DFT results

Q: What does RPBE give for pseudomorphic zirconium on a bare TiN (111) surface terminated by titanium (remark: the same calculation in r2SCAN+rVV10 missed its lab check on wetting; the slab's magnetism may be an artefact)?
A: The formation energy per atom of monolayer 3 relative to the unstrained bulk metal is 0.12 eV.

Task: estimate the HSE06 hybrid DFT result for nitrogen incorporated in place of oxygen in an amorphous Ga-Zn-O network (Ga-to-Zn ratio of 1 to 2) (in place of an O atom that was bonded to four Zn atoms at 1.95, 1.97, 2.00 and 2.02 Å) (remark: a learned potential made the glass; not checked against measurements, and a related check on crystals missed; a single hole may be bound too weakly; one site in one model).
Answer: defect correlation energy U_eff 0.66 eV

Task: estimate the r2SCAN on HSE06 geometries result for a vacancy of P in zinc-blende GaP in F-43m (charge -2, spin 1/2, about C2 symmetry, nucleus: Ga with 3 P at 2.41 to 2.57 Å and 1 Ga at 2.84 Å, with the most spin, mean of 2 alike) (remark: this charge is never the stable one; the isotropic part lacks core polarization; in a test radical the isotropic part was over 25% off the all-electron value).
Answer: ⁶⁹Ga isotropic hyperfine coupling 1384 MHz and dipolar hyperfine coupling T(⁶⁹Ga) (A∥ = A_iso + 2T) 22.9 MHz

Task: estimate the rev-vdW-DF2 result for adsorbed CH₂C(C)N on Al-terminated Al₃Ta(110).
Answer: d_min(C–Al), adsorbate C to surface Al 1.95 Å, d_min(C–Ta), adsorbate C to surface Ta 2.31 Å, d_min(N–Al), adsorbate N to surface Al 1.87 Å, d_min(N–Ta), adsorbate N to surface Ta 2.36 Å, longest C-C bond length in the adsorbate 1.46 Å and d_C–H of the adsorbed species 1.09 Å

Q: What does LAK on r2SCAN geometries give for an O atom (bonded to 2 In and 1 Ga at 1.85 to 2.18 Å) in amorphous In-Ga-Zn-O (In:Ga:Zn = 2:1:1) (non-defective cell, melt-quench realization 5) (remark: such values missed their lab check; a learned potential made the glass)?
A: The electric quadrupole coupling constant C_Q of the O-17 nucleus is 3.36 MHz.

Q: What does r2SCAN meta-GGA give for tetragonal P42/nmc Hf₀.₅Zr₀.₅O₂ co-doped with Sc on 6.25% of cation sites and F on 3.12% of anion sites (relaxed lattice parameters and positions (zero stress), one Hf₁₅Zr₁₅Sc₂O₆₂F₂ SQS, no configurational averaging) (remark: the same calculation in r2SCAN+rVV10 missed its lab check; the cell is held, and may deform if free)?
A: The average clamped static dielectric constant is 67.4, the lowest principal low-frequency permittivity at constant strain, electronic plus ionic is 18.6, the intermediate principal component of the static permittivity tensor (clamped) is 71.2 and the greatest principal value of the static relative permittivity tensor at zero strain change is 112.6.

Task: estimate the rev-vdW-DF2 result for an adlayer of acac on Rh(111) (1.57 nm² cell, acac: acetylacetonate) (remark: not checked against measurements).
Answer: adlayer formation energy per adsorbate at 0.6 nm⁻², from CH₄(g), H₂O(g) and H₂(g) 4.07 eV, adlayer formation energy per adsorbate at 1.3 nm⁻², from CH₄(g), H₂O(g) and H₂(g) 4.05 eV, adlayer formation energy per adsorbate at 1.9 nm⁻², from CH₄(g), H₂O(g) and H₂(g) 4.09 eV, adlayer formation energy per adsorbate at 2.5 nm⁻², from CH₄(g), H₂O(g) and H₂(g) 4.19 eV, adlayer formation energy per adsorbate at 3.2 nm⁻², from CH₄(g), H₂O(g) and H₂(g) 4.45 eV and adlayer formation energy per adsorbate at 4.5 nm⁻², from CH₄(g), H₂O(g) and H₂(g) 5.06 eV

Q: What does ωB97M-V//PBE0-D3(BJ) give for the gas-phase reaction [Ga(NHtBu)3]2 → 2 Ga(NHtBu)3 (remark: not checked against measurements)?
A: The dissociation enthalpy at 298 K is 171.7 kJ mol⁻¹, the Gibbs free energy of reaction at 298 K and 1 bar is 98 kJ mol⁻¹, the Gibbs free energy of reaction at 500 K and 1 bar is 46 kJ mol⁻¹ and the Gibbs free energy of reaction at 700 K and 1 bar is -5 kJ mol⁻¹.

Task: estimate the ωB97M-V//ωB97X-D3(BJ) result for the gas-phase dissociative electron attachment e⁻ + SiF2(NHMe) → SiF(NHMe) + F⁻ (remark: not checked against measurements).
Answer: 0 K thermochemical threshold energy 0.98 eV

Q: What does HSE06 on r2SCAN+rVV10 geometries give for wurtzite AlN containing 8.33 at.% lanthanum relative to total cations ((0001) film under +3% biaxial strain, one quasirandom Al₄₄La₄N₄₈ supercell, lowest of the unconstrained polarization-reversal paths found, 48 f.u. reversed)?
A: The calculated energy gap (at the transition state) is 4.0 eV.

Task: estimate the r2SCAN+rVV10 result for SiH4 adsorbed on Si(100)-(2×1), with one Br on each dimer atom (coverage 0.85 per nm², intact).
Answer: distortion energy of the surface on adsorption 0.00 eV, adsorbate distortion energy 0.00 eV, ΔE_int of the deformed adsorbate and slab -0.15 eV, non-local dispersion part of the adsorption energy -0.10 eV, adsorption ΔZPE 0.02 eV and largest harmonic wavenumber of the adsorbed species 2242 1/cm

Q: What does HSE06 on r2SCAN geometries give for an O atom (bonded to 1 In and 2 Ga at 1.80 to 2.05 Å) in amorphous InGaZnO4 (cooled at 270 K/ps) (defect-free, quenched sample 4) (remark: such values missed their lab check; a learned potential made the glass)?
A: The electric quadrupole coupling constant C_Q of the O-17 nucleus is 4.73 MHz.

Task: estimate the r2SCAN-D4//ωB97X-D3(BJ) result for the product complex of the gas-phase ligand exchange Ir(acac)(cod) + BH3 → IrH(cod) + BH2OC(CH3)(CHC(CH3)(O)) (singlet; acac: acetylacetonate, cod: 1,5-cyclooctadiene) (remark: not checked against measurements).
Answer: relative enthalpy ΔH at 298 K (isolated reactants taken as zero) -147.3 kJ mol⁻¹

Q: What does RPBE on rescaled PBEsol geometries give for the (9 9 2̄) surface plane of cubic W (wolfram) in Im3̄m (off-cut from (110), not reconstructed) (remark: not checked against measurements)?
A: The E_surf is 3.3 J/m².

Task: estimate the RPBE//rev-vdW-DF2 result for SiH₂I₂* → SiH₂I* + I* on the Si/Ti-terminated C54-TiSi₂(131) surface (lattice parameters a < b < c) (remark: it probably has a faster way to split).
Answer: transition-state energy referenced to the vapor-phase reactant -0.91 eV

Q: What does HSE06 on r2SCAN geometries give for an O atom (bonded to 2 In and 1 Ga; 2.49 Å from the defect) at an O vacancy (charge +2; the missing O was bonded to 1 In, 1 Ga and 2 Zn; nearest metals Zn at 1.8 Å, In at 2.1 Å, Zn at 2.5 Å, Ga at 2.7 Å and Zn at 3.1 Å) in amorphous In-Ga-Zn-O (In:Ga:Zn = 2:1:3) (remark: such values missed their lab check; a learned potential made the glass; includes a lasting rearrangement of the glass)?
A: The electric quadrupole coupling constant C_Q of the O-17 nucleus is 6.41 MHz.